Computed values

We ran r2SCAN meta-GGA on AgAu2Sn2 (Immm, orthorhombic) and found that its resistivity times mean free path along worst axis is 15.3 ×10⁻¹⁶ Ω m².